Simulation summary

Compound  Method  Interband contribution to ε_2 at 0.5 eV  Interband contribution to ε_2 at 0.75 eV  Interband contribution to ε_2 at 1 eV  Interband contribution to ε_2 at 1.25 eV  Interband contribution to ε_2 at 1.5 eV  Interband contribution to ε_2 at 2 eV
CrB-type TaB  r²SCAN  30  35  34  31  29  21